Simulation summary

Within HSE, the C-site vacancy in the interface region of SiO<sub>2</sub> on a 4H-SiC(1-100) substrate (d = 0.2 Å into 4H-SiC (interface 1), bonds to 1 O + 3 Si) (remark: one site in one model; the defect moves or rebonds away from this site) is found to have a net magnetic moment (spin only) in charge state +2 of 0.00 μB and a smallest O-Si spacing across the vacancy for defect charge +2 of 1.82 Å. an isolated Bi atom adsorbed at the B-type ledge of Pd(111) (triangular microfacet geometry) was studied in transition-state theory on r2SCAN+rVV10 with PBEsol's prefactor (remark: this method missed its lab check on barriers; the slab's magnetism may be an artefact), where its jump rate per path parallel to the step at its foot, 25 °C equals 200 s⁻¹, its jump rate per path parallel to the step at its foot, 100 °C equals 19000 s⁻¹, its jump rate per path parallel to the step at its foot, 250 °C equals 3.4e+06 s⁻¹ and its jump rate per path parallel to the step at its foot, 400 °C equals 6.1e+07 s⁻¹. A nitrogen–beryllium defect pair (N<sub>C</sub>–Be<sub>Si</sub>) in 4H-SiC in P6<sub>3</sub>mc, No. 186 (4H polytype, charge 0, spin 1/2, on the hexagonal site of C and the hexagonal site of Si, about Cs symmetry, nucleus: C with 4 Si at 1.89 to 1.91 Å, 2.98 Å from the atom with the most spin, mean of 2 alike) was studied in r2SCAN on HSE06 geometries (remark: in a test radical the isotropic part was over 25% off the all-electron value), where its isotropic HFCC for ¹³C equals 14.6 MHz and its anisotropic ¹³C HFC A<sub>aniso</sub> (A∥ = A<sub>iso</sub> + 2A_aniso) equals 6.59 MHz. Within RPBE on r2SCAN geometries, Ag on Ru's site in Ru2Al3 in I4/mmm (rich limits set by the pure elements or spontaneous vacancies, ignoring other compounds) (remark: not checked against measurements) is found to have a solution energy of Ag under Ru-rich conditions, relative to bulk Ag of 1.49 eV and a solution energy of Ag under Al-rich conditions, relative to bulk Ag of -0.19 eV. Within rev-vdW-DF2, adsorbed SiH<sub>3</sub>SiH<sub>2</sub>SiH<sub>2</sub> on the Si-terminated tetragonal-phase MoSi<sub>2</sub>(112) slab with a preadsorbed (CH<sub>3</sub>)<sub>3</sub>CN coverage of 2.4 nm⁻² (slab cell with a surface area of 1.65 nm²) is found to have a shortest bond from adsorbate Si to surface Si of 2.42 Å, a r(Si–H) within the adsorbate of 1.50 Å and a longest Si-Si bond length in the adsorbate of 2.37 Å. Within LAK with a full core hole on r2SCAN geometries, an O atom (neighbours Zn at 1.89 Å (which has 4 O), In at 2.03 Å (5 O), In at 2.12 Å (5 O)) in amorphous indium gallium zinc oxide with an atomic ratio of In:Ga:Zn = 3:1:1 (sample 5, generated by quenching, no defect introduced, smeared by 1 eV, energy axis anchored to the peak position measured for ZnO) (remark: such values missed their lab check; a learned potential made the glass) is found to have an E<sub>onset</sub> (O K-edge, σ = 0.25 Mb) of 531.17 eV, a center of gravity of the O K-edge absorption from 528 to 548 eV of 538.36 eV, a X-ray absorption peak energy E<sub>p</sub> (O K edge, 1st of 3 peaks) of 534.8 eV, a position of the 2nd of 3 oxygen K-edge absorption peaks of 537.3 eV and an E<sub>peak</sub> (O K-edge absorption, peak 3 of 3) of 540.3 eV. Within r2SCAN+rVV10//rev-vdW-DF2, the reaction Ru(acac)2(CO)2(g) → Ru(s) + 3 C2H4(g) + 6 CO(g) + H2(g) (acac: acetylacetonate) (remark: this method missed its lab check, putting depositions too far uphill) is found to have a ΔE<sub>elec</sub> of reaction of 10.07 eV, a Gibbs free energy of reaction at 200 °C and 1 bar partial pressure of each gas of 2.60 eV, a Gibbs free energy of reaction at 300 °C and 1 bar partial pressure of each gas of 1.22 eV and a Gibbs free energy of reaction at 400 °C and 1 bar partial pressure of each gas of -0.14 eV. An O atom (neighbours Zn at 1.93 Å (which has 4 O), Zn at 1.98 Å (4 O), Zn at 1.99 Å (4 O), In at 2.39 Å (5 O); 2.51 Å from the defect) at interstitial H (charge -1; as H on metal; nearest metals In at 1.8 Å, In at 2.1 Å, Zn at 2.2 Å, Zn at 2.4 Å and Zn at 3.2 Å) in amorphous indium gallium zinc oxide with an atomic ratio of In:Ga:Zn = 1:1:4 was studied in r²SCAN (remark: not checked against measurements; a learned potential made the glass; usually not the lowest form at this charge; without the cell's charged background, about 0.2 eV higher per unit of positive charge; with the core hole its sign may differ), where its O 1s binding energy shift in the initial-state approximation, relative to the O mean in the pristine film equals -0.21 eV and its initial-state contribution to the O 1s binding energy shift, referenced to the same atom with no defect present equals -0.49 eV. Within PBEsol (partly with r2SCAN force constants) + T-matrix and Boltzmann transport, silicon in an interstitial position (Si<sub>i</sub>) in alpha-Al<sub>2</sub>O<sub>3</sub> in R-3c, No. 167 (net charge +2 per defect, number density 1 x 10^20/cm^3, scattering by free charge carriers excluded) (remark: the same calculation in r2SCAN missed its lab check on dopants that give free carriers; the defect's scattering is probably a little low) is found to have a mean defect-induced phonon scattering rate at 2 THz of 3.3 ns⁻¹, a mean defect-induced phonon scattering rate at 3 THz of 21 ns⁻¹, a mean defect-induced phonon scattering rate at 4 THz of 110 ns⁻¹, a mean defect-induced phonon scattering rate at 6 THz of 380 ns⁻¹, a mean defect-induced phonon scattering rate at 8 THz of 310 ns⁻¹ and a mean defect-induced phonon scattering rate at 12 THz of 270 ns⁻¹. Within DLPNO-CCSD(T)/CBS//B3LYP-D4 plus ωB97M-V/SMD solvation with no outer waters, the aqueous equilibrium [TaO(OH)<sub>4</sub>(H<sub>2</sub>O)]⁻ + C<sub>6</sub>H<sub>5</sub>NO<sub>2</sub> ⇌ [TaO(C<sub>6</sub>H<sub>4</sub>NO<sub>2</sub>)(OH)<sub>3</sub>]⁻ + 2 H<sub>2</sub>O (ligand, in any protonation state: picolinate) (remark: not checked against measurements, and ωB97M-V/SMD's mean absolute error on binding constants is 9.3 log units) is found to have a decadic logarithm of K<sub>eq</sub> at 25 °C of 10.3. interfacial diffusion of O along the N-terminated Ir(111)–TiN(111) coincidence boundary (16:13 heterointerface supercell, azimuthal angle 13.9°, misfit strain of 0.8% and 0.8% accommodated in TiN) was studied in RPBE (remark: the same calculation in r2SCAN missed its lab check; an idealized interface; metastable, as the host can rebuild around the defect; some host atoms leave their sites in the lowest form), where its activation energy Q for diffusion parallel to [-101], incl. any defect formation equals 1.55 eV, its activation energy Q for diffusion parallel to [1-21], incl. any defect formation equals 1.55 eV, its activation energy in the easiest direction minus the bulk value equals -1.08 eV and its lowest grain-boundary diffusion activation energy relative to bulk, including the segregation energy equals -3.44 eV. Within rev-vdW-DF2, the reaction HI* → H* + I* on Ir(111) precovered with 1.9 (Cp) per nm² (slab cell with a surface area of 1.61 nm²) (remark: this method missed its lab check on clean surfaces' barriers; the layer rearranges into a lower form than its reference; the layer has a lower arrangement that the search missed; counts from the reactant's rearranged layer; the top may be too high, as its layer is in a higher form than the reactant's; the saddle is mainly another motion than the bond's breaking) is found to have an E<sub>a</sub> from the adsorbed reactant of 0.18 eV.